When the intermediate in the aqueous cleavage of the Si-N bond of Si(SiH3)3-NHSiH3 (a cluster model of silicon-rich nitride) by acid hydrolysis with H3O⁺ (3 further explicit waters, etchant at 1 mol/L, associative path; at this point: adduct) is calculated with ωB97M-V/SMD//B3LYP-D4, the Si-N WBO (bond to leaving group) is 0.41, the IAO charge on the central Si atom is 0.35 e, the leaving N atom charge (IAO) is -0.94 e and the new-bond Si–O Wiberg index is 0.33.
We ran r²SCAN with HSE06 band edges on Coᵢ in B-tantalum pentoxide in C2/c, #15 (remark: a lower state may be missing; less sure for a partly filled d or f shell; the host's gap is unsure) and found that its (4+/3+) CTL above the VBM is 0.90 eV, its (4+/3+) CTL below the CBM is 3.84 eV, its (3+/2+) CTL above the VBM is 2.19 eV, its (3+/2+) CTL below the CBM is 2.55 eV, its (2+/+) CTL above the VBM is 3.19 eV and its (2+/+) CTL below the CBM is 1.55 eV.
When the reaction Ni(EtCp)2* → Ni(EtCp)* + (EtCp)* on Ni/Si-terminated NiSi(111) precovered with 2.6 N(CH3)2 per nm² (supercell area of 1.54 nm²) is calculated with harmonic transition-state theory on RPBE//rev-vdW-DF2 (remark: a lower path may have been missed; only an estimate, as no saddle converged; may be too fast, as any rise to the separated fragments isn't counted; the reactant is unbound in this method, so this means little), the log10 k_fwd (s⁻¹) at 200 °C is -1.5, the log10 k_fwd (s⁻¹) at 300 °C is 1.0 and the log10 k_fwd (s⁻¹) at 400 °C is 2.8.
We ran r²SCAN on HSE06 geometries on Ca on Al's site next to Ca on Al's site in wurtzite AlN in P63mc (charge 0, spin 1, about C1 symmetry, nucleus: Ca with 5 N at 2.16 to 2.70 Å, part of the defect, 2.27 Å from the atom with the most spin) and found that its calcium-43 NQCC is 3.36 MHz and its spin-up minus spin-down electron count in the atom's Voronoi cell is 0.050 electrons.
When the reaction ScCp2Cl(g) + 5/14 Si3H8(g) → ScSi(s) + 2 CpH(g) + 1/14 SiCl2(g) + 6/7 HCl(g) is calculated with rev-vdW-DF2 (remark: this method missed its lab check, putting depositions too far uphill), the electronic contribution to the reaction energy is 2.34 eV, the Gibbs free energy of reaction at 200 °C and 1 bar partial pressure of each gas is 1.40 eV, the Gibbs free energy of reaction at 300 °C and 1 bar partial pressure of each gas is 1.19 eV and the Gibbs free energy of reaction at 400 °C and 1 bar partial pressure of each gas is 1.00 eV.
When the reaction Cu(hfac)(cod)(g) + 3 Al(CH3)3(g) → CuAl2(s) + Al(hfac)(CH3)2(g) + cod(g) + 7/8 CH3CCH(g) + 35/8 CH4(g) (cod: 1,5-cyclooctadiene, hfac: hexafluoroacetylacetonate) is calculated with optB88-vdW//rev-vdW-DF2 (remark: this method missed its lab check, putting depositions too far uphill), the electronic contribution to the reaction energy is -2.57 eV, the Gibbs free energy of reaction at 200 °C and 1 bar partial pressure of each gas is -3.91 eV, the Gibbs free energy of reaction at 300 °C and 1 bar partial pressure of each gas is -4.19 eV and the Gibbs free energy of reaction at 400 °C and 1 bar partial pressure of each gas is -4.46 eV.
We ran RPBE//rev-vdW-DF2 on SiH₃Cl(ads) → SiH₂Cl(ads) + H(ads) on Si-terminated tetragonal MoSi₂(112), N(CH₃)₂-precovered at 4.0 nm⁻² (supercell area of 1.24 nm²) (remark: the reactant is unbound in this method, so this means little) and found that its activation barrier relative to the adsorbed reactant is 1.36 eV.
We ran LAK on r²SCAN geometries on an O atom (bonded to 2 In and 1 Ga; 3.29 Å from the defect) at interstitial H (charge -1; as a hydroxyl; nearest metals In at 2.6 Å, Zn at 2.8 Å, In at 2.8 Å, In at 2.9 Å and In at 3.0 Å) in amorphous indium gallium zinc oxide with an atomic ratio of In:Ga:Zn = 3:1:1 (remark: such values missed their lab check; a learned potential made the glass; it may ionize in a larger cell; metals trap two of the electrons, and in HSE06 such forms are almost never as stable as charge +1; includes a lasting rearrangement of the glass) and found that its ¹⁷O C_Q is 4.85 MHz.
We ran r²SCAN ΔSCF on r²SCAN+rVV10 geometries on a Cl atom (in Cl3H3N2W; bonded to W; one of 3 alike) of the adsorbed product of the step N-WCl4* + N2H4 → N-WCl3(NHNH2)* + HCl (earlier: WCl5 binds at N-H and loses Cl as HCl) on (0001) face of beta-Si₃N₄ bearing 6.0 NH₂ and 6.0 NH species per square nanometre (surface coverage 0.67 nm⁻²) (remark: its lab check passed, but had no case like this; the product may have lower forms) and found that its binding energy Eb of the chlorine 2p3/2 level with respect to the vacuum level of the surface without adsorbates (calibrated to one measured line) is 202.14 eV.
When Co_Mo in Mo₃Al in Pm-3n, #223 is calculated with PBEsol on r²SCAN geometries (remark: not checked against measurements), the defect formation energy of dissolved Co, chemical potentials fixed by bulk Co and bulk Mo is 1.05 eV.
We ran r²SCAN on an extra H atom in amorphous Ta36Si14N50 (mean over cells) (remark: not checked against measurements; a cell of the glass isn't fully settled; the settled glass's own saddles weren't calculated, which makes the barrier unsure; a learned potential made the glass) and found that its zero-point energy correction to the activation energy for permeation, H₂(g) reference is 0.06 eV and its ZPVE correction to the diffusion activation energy is -0.04 eV.
We ran HSE06 ΔSCF on r²SCAN geometries on an O atom (neighbours Ga at 2.00 Å (which has 6 O), In at 2.14 Å (6 O), In at 2.19 Å (6 O), In at 2.25 Å (5 O)) in amorphous indium gallium zinc oxide with an atomic ratio of In:Ga:Zn = 5:1:3 (defect-free quenched configuration #6) (remark: not checked against measurements; a learned potential made the glass) and found that its ΔBE(O 1s) relative to the O mean in the defect-free film is 0.05 eV.
We ran HSE06 ΔSCF on r²SCAN geometries on Cl_O-Ga_Al in corundum (alumina) (charge +1, atom: Cl with 3 Al at 2.13 to 2.25 Å, 1 Ga at 2.30 Å and 7 O at 2.68 to 2.75 Å, part of the defect) (remark: such values missed their lab check, which had only other elements) and found that its Cl 2p core-level binding energy shift relative to substitutional Cl on the O site in charge state +1 is -0.09 eV.
We ran DLPNO-CCSD(T)/CBS//B3LYP-D4 plus ωB97M-V/SMD solvation with no outer waters on the aqueous association reaction ZnBr(H₂O)₅⁺ + Br⁻ = ZnBr₂(H₂O)₂⁰ + 3 H₂O (remark: the same calculation in ωB97M-V/SMD missed its lab check; the method's mean absolute error on like measurements is 9.5 log units) and found that its decadic logarithm of the complexation constant at 25 °C is 12.7.
We ran PBEsol on HSE06 geometries on C_O-Lu_Hf in m-hafnium oxide (charge +2, spin 1/2, on the O site with 3 Hf at a mean 2.08 Å, about C1 symmetry, nucleus: O with 1 C at 1.41 Å and 3 Hf at 2.22 to 2.53 Å, 1.41 Å from the atom with the most spin) and found that its ¹⁷O isotropic hyperfine coupling constant is -3.47 MHz, its electron–nuclear dipolar coupling constant T for ¹⁷O (A∥ = A_iso + 2T) is -14.0 MHz, its quadrupolar coupling constant χ of oxygen-17 is -7.14 MHz and its spin-up minus spin-down electron count in the atom's Voronoi cell is 0.092 electrons.
We ran r²SCAN ΔSCF on a Zn atom (neighbours O at 1.99, 2.00, 2.04, 2.10 and 2.29 Å; nearest metal Zn at 2.57 Å) in amorphous indium zinc oxide with an atomic In:Zn ratio of 1:2 (defect-free quenched configuration #6) (remark: not checked against measurements; a learned potential made the glass) and found that its ΔBE(Zn 2p) relative to the Zn mean in the defect-free film is -0.01 eV.
When Sb on Si's site near the interface of nitrided SiO2 on the polar faces of 4H-SiC (3.1 Å into the 4H-SiC from interface 1, the Si face, (0001), of 4H-SiC against nitrided SiO2) is calculated with HSE (remark: one site in one model; this method missed its lab check), the thermodynamic charge-state transition energy (+1/0) measured from the valence band top of 4H-SiC is 2.97 eV and the thermodynamic charge-state transition energy (0/-1) measured from the valence band top of 4H-SiC is 3.06 eV.
We ran HSE06 ΔSCF on r²SCAN+rVV10 geometries on a Ru atom (in O4Ru; bonded to 4 O) of reacted RuO4 (inserted into a surface Si-Si bond) on clean Si(100)-p(2×2) surface with asymmetric dimers (surface coverage 0.85 nm⁻²) (remark: its lab check passed, but had no case like this; its calibration, in a metal, may not carry over; other products may be lower; less sure, as electrons probably drifted into a level that the hole pulls down; about the mean of a spin-split line; less sure for a transition metal in a compound) and found that its binding energy Eb of the ruthenium 3d5/2 level with respect to the vacuum level of the surface without adsorbates (calibrated to one measured line) is 286.15 eV.
We ran optB86b-vdW on a bilayer of BiTeBr (Te-Bi-Br from the bottom) in AbC BaC stacking (sites lettered from the bottom, anions in capitals) (remark: not checked against measurements) and found that its dipole potential step (upper vacuum relative to lower vacuum) is -1555.2 mV, its rigid-layer shear mode frequency is 12.7 cm-1 and its out-of-plane rigid-layer mode frequency is 21.9 cm-1.
We ran PBEsol on r²SCAN geometries on Sc migration by the vacancy mechanism in HfB2 in P6/mmm (on Hf's site, paired with a vacancy of Hf, rich limits set by the pure elements or spontaneous vacancies, ignoring other compounds) (remark: the same calculation in r2SCAN missed its lab check; may not be converged with the cell's size; diffusion in real samples may be far faster) and found that its activation energy for diffusion including vacancy formation in the hafnium-rich limit is 11.85 eV and its activation energy for diffusion including vacancy formation in the boron-rich limit is 8.61 eV.
When an O atom (bonded to 3 Ga at 1.86 to 1.92 Å) (the lower in coupling of 2 such) in amorphous Ga₂O₃ (defect-free quenched configuration #7) is calculated with HSE06 on r²SCAN geometries (remark: such values missed their lab check; a learned potential made the glass), the ¹⁷O C_Q is 6.59 MHz.
We ran ωB97M-V/SMD//B3LYP-D4 on OH⁻-mediated Al–N bond scission in the AlN model cluster AlCl₂(H₂O)-NH₂ in water (hydrolysis reaction, 3 additional explicit waters, etchant concentration 1 mol/L) (remark: this method missed its lab check; includes the metal's uptake of water; the metal may hold too few waters) and found that its reactant-complex free energy at 25 °C, referenced to the free reactants is -58.7 kJ/mol, its Gibbs free energy of activation for Al–N bond cleavage at 25 °C relative to the separated reactants is -28.9 kJ/mol and its ΔG(separated reactants → product complex) at 25 °C is -62.1 kJ/mol.
We ran HSE on an O vacancy close to the o-HfO₂(100)/a-SiO₂ heterointerface (interface 1, 3.0 Å deep in orthorhombic HfO₂, Hf coordination 4) (remark: one site in one model; this method missed its lab check) and found that its vertical transition level εv(+1 → 0) above the orthorhombic HfO₂ valence band maximum is 5.27 eV, its E_relax after vertical transition (+1 → 0) is 1.12 eV, its vertical transition level εv(0 → +1) above the orthorhombic HfO₂ valence band maximum is 2.95 eV, its E_relax after vertical transition (0 → +1) is 1.20 eV and its mass-weighted displacement ΔQ between charge states +1 and 0 is 4.1 amu^½ Å.
When an O atom (bonded to 2 In and 1 Ga; 3.11 Å from the defect) at an O vacancy with one H 3.6 Å away (charge -1; as H on metal; the missing O was bonded to 3 In and 1 Ga; the metals nearest to the vacant site are Zn at 1.5 Å, Ga at 1.6 Å, In at 2.5 Å, Zn at 2.8 Å and Zn at 3.5 Å) in amorphous In-Ga-Zn oxide (In:Ga:Zn = 3:1:2) is calculated with r²SCAN (remark: such values missed their lab check; a learned potential made the glass; it may ionize in a larger cell; metals trap two of the electrons, and in HSE06 such forms are almost never as stable as charge +1), the ¹⁷O C_Q is 4.49 MHz and the η (EFG) is 0.13.
When the reaction Ru(CH3C(CH2)CC(CH2)CH3)(dmpd)* → Ru(dmpd)* + CH3C(CH2)CC(CH2)CH3* on Ru(10-11) (dmpd: 2,4-dimethylpentadienyl) is calculated with rev-vdW-DF2, the Ru-C bond length in the transition state (breaking bond) is 2.61 Å, the magnitude of the TS imaginary frequency with the slab atoms held fixed is 65 cm-1, the transition-state net Bader charge of the adsorbate is -0.96 e and the ZPVE correction to the forward barrier height is -0.03 eV.
When zinc-blende-type GaN alloyed with Sr and Zr at cation fractions of 12.5% and 12.5%, respectively (cell and ions relaxed to zero stress, single Ga₃₆Sr₆Zr₆N₄₈ SQS cell) is calculated with r²SCAN (remark: not checked against measurements), the a lattice parameter is 4.688 Å.
We ran DD-PBE0 on HSE06 geometries on Ga_Hf-Y_Hf in HfZrO₄ (HZO) in Pc, #7 (polar orthorhombic phase, Hf and Zr in alternate (001) planes, charge -1, spin 1/2, about C1 symmetry, nucleus: O with 2 Hf at 2.05 to 2.14 Å and 1 Zr at 2.16 Å, 4.98 Å from the atom with the most spin) (remark: a lower, rearranged state exists) and found that its ¹⁷O isotropic hyperfine coupling constant is -3.33 MHz, its electron–nuclear dipolar coupling constant T for ¹⁷O (A∥ = A_iso + 2T) is -3.70 MHz, its quadrupolar coupling constant χ of oxygen-17 is 1.22 MHz and its spin-up minus spin-down electron count in the atom's Voronoi cell is 0.021 electrons.
When the aqueous cleavage of the Si-N bond of Si(OSi(OH)3)(OH)2-NHSiH3 (a cluster model of nitride with silica on it) by HF with H3PO4 (3 further explicit waters, etchant at 1 mol/L, its parts already together, associative path) is calculated with PBE0-D3(BJ)/SMD//B3LYP-D4 (remark: this method missed its lab check; ωB97M-V's Si-N barriers are far below those from measured etch rates), the overall free-energy barrier ΔG‡ (25 °C, largest climb from the reactants or any earlier minimum) is 21.0 kJ/mol and the base-10 logarithm of the per-bond Eyring rate in s⁻¹ at 25 °C and a pre-associated etchant concentration of 1 mol L⁻¹ is 9.1.
When the recoil ejection of ZnF from the surface of (10-10) facet of wurtzite-structure ZnO, bare before replacement of O by 2 F at 6.0 nm⁻² (collective outward surface-normal recoil of 12.09 eV on ZnF with its co-shared ligands, 1 Zn-O, 2 Zn-F and 1 F-Zn substrate bonds, Zn 0.75 Å below the highest atom, 1.34 nm² cell, 0 K, one trajectory, ejecta = kicked atoms and ligands that came along, less those that separated) is calculated with r²SCAN molecular dynamics (remark: may be off, as the trajectory didn't conserve energy well), the largest surface-ward force on the departing fragment is 4.01 eV/Å and the height of the departing fragment above its starting position at the greatest restoring force is 2.73 Å.
We ran HSE06 + one-dimensional multiphonon theory on Se_O in cubic indium oxide (net spin moment: 0 μB for charge +4, 1 μB for charge +3) (remark: it has rearranged away from the named sites; one charge is never the lowest (negative U); from an extrapolated curve; other routes probably dominate; such values missed their lab check badly, and real capture can be far faster) and found that its σn(T = 300 K) for direct multiphonon capture of an electron at a defect of charge +4 is 3.8e-19 cm², its σn(T = 150 K) for direct multiphonon capture of an electron at a defect of charge +4 is 1.5e-21 cm², its σn(T = 450 K) for direct multiphonon capture of an electron at a defect of charge +4 is 3.3e-18 cm², its direct multiphonon rate coefficient for electron capture at room temperature into the defect with initial charge q = +4 is 9.5e-12 cm³/s and its activation energy of the electron capture cross-section near 300 K, charge state +4 is 0.17 eV.
When As on Si's site near the interface of SiO2 on Si(001) (model 3) (at a depth of 1.6 Å in amorphous SiO₂ from interface 2, 4-fold coordinated by O) is calculated with HSE (remark: one site in one model), the net spin moment, q = +1 is 0.00 μ_B, the shortest bond length of the As atom, to O, charge state +1 is 1.750 Å and the IAO partial charge on As (charge state +1) is 1.34 e.
When an O atom (bonded to 3 In; 3.96 Å from the defect) at an O vacancy with one H 4.4 Å away (charge -1; as H on metal; the missing O was bonded to 2 In and 2 Zn; the metals nearest to the vacant site are In at 1.8 Å, In at 2.0 Å, Zn at 2.2 Å, Zn at 3.2 Å and In at 3.5 Å) in amorphous In-Zn oxide (In:Zn = 2:1) is calculated with HSE06 on r²SCAN geometries (remark: such values missed their lab check; a learned potential made the glass; the structure isn't a minimum in HSE06; it may ionize in a larger cell; metals trap two of the electrons, and in HSE06 such forms are almost never as stable as charge +1), the ¹⁷O C_Q is 4.53 MHz.